Q: What does DFT (LDA) give for an orthorhombic ordered BaSe₀.₅Te₀.₅(010) slab [Pmmn, #59] (13.5 Å thin film) (remark: doubtful: it includes the strain energy of another functional's geometry)?
A: The γ_surf is 0.39 J/m².